- clean Al(111), reaction MoF6 → MoF5* + F* (dissociative adsorption), cell cross-section 1.10 nm² parallel to the surface: r2SCAN+rVV10 (remark: not checked against measurements) reactant adsorption energy (negative if bound) -3.64 eV, energy of the product relative to the separated reactants -3.54 eV, energy of reaction from isolated reactants to product, at the best site identified -4.24 eV
- H/Si(110) surface, H-covered everywhere but the reaction site, reaction GeCl2(g) → GeCl2* (addition to dangling bonds; the Ge atom bridges the two sites) at two bonded surface atoms (bare Si and bare Si), cell cross-section 1.25 nm² parallel to the surface: rev-vdW-DF2//r2SCAN+rVV10 (remark: not checked against measurements; one of the step's bonds has already formed) reactant adsorption energy (negative if bound) -0.88 eV
- amorphous SiO2 with a surface OH concentration of 4.1 × 10¹⁴ cm⁻², etch step (*O)2SiCl2 + HF(g) → (*O)SiCl2F + *OH (HF breaking the Si-O back bond; once the site has reacted with 1 HCl), central Si with r(Si–O) = 1.60, 1.61 Å and r(Si–Cl) = 2.02, 2.04 Å before reaction, scissile bond 1.61 Å, A_cell = 1.45 nm²: RPBE//r2SCAN+rVV10 (remark: not checked against measurements; one patch of a glass that a learned potential made; one site of one small amorphous model; the surface is metastable, as it has a lower form) E_ads of the reactant (negative if bound) -0.30 eV, E(product) − E(separated reactants) -0.58 eV
- YF3(010) slab, ligand transfer F* + Hhfac → hfac* + HF, which hands hfac to a top Y atom (originally bonded to 8 F), simulation cell with a 1.66 nm² cross-section parallel to the surface: RPBE//r2SCAN+rVV10 (remark: not checked against measurements) reactant adsorption energy before reaction (negative means binding) 0.50 eV, energy of reaction from the isolated reactants to the adsorbed products, without desorption 0.80 eV, ΔE (separated reactants → separated products, most stable surface structure found) 0.86 eV
- otherwise hydrogen-covered 4H-SiC(11-20), reaction NH3(g) → NH2* + H* (dissociative adsorption; NH2 goes to the Si atom and H to the C atom) at two bonded surface atoms (bare Si and bare C), cell cross-section 1.07 nm² parallel to the surface: ωB97M-V//r2SCAN+rVV10 (remark: not checked against measurements) reactant adsorption energy (negative if bound) -1.59 eV, energy of the product relative to the separated reactants -3.57 eV
- InN (0001) growth surface, 2×2, with N adatoms and H surface coverage, reaction In(CH3)3(g) + H* → In(CH3)2* + CH4(g) (exchange with a surface group; the molecule's C atom bonds to the surface group's H atom, and the rest of the molecule stays on the surface) at a surface N adatom, cell cross-section 1.30 nm² parallel to the surface: r2SCAN+rVV10 (remark: not checked against measurements) reactant adsorption energy (negative if bound) -0.82 eV, reaction energy ΔE, separated reactants → separated products -0.85 eV, energy of reaction from isolated reactants to adsorbed products, before any product desorbs -1.10 eV, energy needed to release the adsorbed product into the gas phase 0.25 eV
- otherwise H-terminated Si(001)-(2×1), reaction BH3(g) → BH2* + H* (dissociative adsorption) at the two atoms of one dimer (bare Ge and bare Ge), cell cross-section 2.36 nm² parallel to the surface: RPBE//r2SCAN+rVV10 (remark: not checked against measurements) reactant adsorption energy (negative if bound) -1.04 eV, energy of the product relative to the separated reactants -1.20 eV
- Ge(100)-(2×1):OH,H with one OH and one H per dimer and the OH groups aligned along one side of the row, reaction O-H* + WF6 → O-WF5* + HF (first ligand exchange), cell cross-section 1.28 nm² parallel to the surface: r2SCAN+rVV10 (remark: not checked against measurements) reactant adsorption energy (negative if bound) -0.92 eV, reaction energy ΔE, separated reactants → separated products -0.63 eV, energy of reaction from isolated reactants to adsorbed products, before any product desorbs -1.29 eV, energy needed to release the adsorbed product into the gas phase 0.66 eV
- hydroxylated wz-ZnO(0001) with 5.6 bridging OH per nm², reaction O-H* + GaEt3 → O-GaEt2* + C2H6 (first ligand exchange), cell cross-section 1.08 nm² parallel to the surface: RPBE//r2SCAN+rVV10 (remark: not checked against measurements; the polar slab has an unscreened field) reactant adsorption energy (negative if bound) 0.04 eV, reaction energy ΔE, separated reactants → separated products -1.35 eV, energy of reaction from isolated reactants to isolated products, at the best site identified -1.28 eV, energy of reaction from isolated reactants to adsorbed products, before any product desorbs -0.96 eV, energy needed to release the adsorbed product into the gas phase -0.38 eV
- β-Si3N4(0001) slab whose surface carries 6.0 F atoms and 6.0 NH species per nm², ligand transfer F* + Sn(acac)2 → acac* + SnF(acac), which hands acac to a top Si atom (originally bonded to 3 N and 1 F), simulation cell with a 1.50 nm² cross-section parallel to the surface: rev-vdW-DF2//r2SCAN+rVV10 (remark: not checked against measurements) reactant adsorption energy before reaction (negative means binding) -0.60 eV, energy of reaction from the isolated reactants to the adsorbed products, without desorption -0.13 eV, ΔE (separated reactants → separated products, most stable surface structure found) 0.35 eV
- bare AlN(10-10), reaction NH3(g) → NH2* + H* (dissociative adsorption; NH2 goes to the Al atom and H to the N atom) at two top atoms that surface each other across a trough (bare Al and bare N), cell cross-section 1.23 nm² parallel to the surface: ωB97M-V//r2SCAN+rVV10 (remark: not checked against measurements) reactant adsorption energy (negative if bound) -1.89 eV, energy of the product relative to the separated reactants -2.06 eV
- bixbyite In2O3(111) with a bridging hydroxyl coverage of 3.4 OH/nm², reaction O-InMe2* + H2O → O-InMe(OH)* + CH4 (co-reactant's ligand exchange; following O-H* + InMe3 → O-InMe2* + CH4; the grafted In is bonded to one O and one OH of the surface), cell cross-section 1.78 nm² parallel to the surface: HSE06-D3(BJ)//r2SCAN+rVV10 (remark: not checked against measurements) reactant adsorption energy (negative if bound) -1.05 eV, reaction energy ΔE, separated reactants → separated products -0.85 eV, energy of reaction from isolated reactants to adsorbed products, before any product desorbs -1.07 eV, energy needed to release the adsorbed product into the gas phase 0.22 eV
- α-AlF3(01-12) at its fivefold-coordinated site, ligand transfer F* + GaCl3 → Cl* + GaFCl2, which hands Cl to a top Al atom (originally bonded to 5 F), simulation cell with a 1.92 nm² cross-section parallel to the surface: r2SCAN+rVV10 (remark: not checked against measurements) reactant adsorption energy before reaction (negative means binding) -1.92 eV
- monolayer MoS2, with one top S in 16 missing, etch step SF6(g) → F (on 3 Mo) + SF5 (near the surface, with no covalent bond to it), where the SF5 is held as an anion (SF6 breaking its S-F bond), computational cell spanning 1.40 nm² in the surface plane: rev-vdW-DF2//r2SCAN+rVV10 (remark: not checked against measurements) E_ads of the reactant (negative if bound) -0.27 eV, E(product) − E(separated reactants) -1.47 eV
- bare GaAs(110), reaction PH3(g) → PH2* + H* (dissociative adsorption; PH2 goes to the Ga atom and H to the As atom) at two top atoms that surface each other across a trough (bare Ga and bare As), cell cross-section 1.35 nm² parallel to the surface: HSE06-D3(BJ)//r2SCAN+rVV10 (remark: not checked against measurements) reactant adsorption energy (negative if bound) -0.96 eV, energy of the product relative to the separated reactants -0.42 eV
- bare amorphous Al2O3, reaction SiMe3(NMe2) → SiMe3* + NMe2* (dissociative adsorption), 1.11 nm² cell: RPBE//r2SCAN+rVV10 (remark: not checked against measurements; one patch of a glass that a learned potential made) E_ads before reaction (negative = bound) -0.78 eV, energy of reaction from isolated reactants to product -0.75 eV, reaction energy (from the separated reactants to the product, at the best site found) -1.33 eV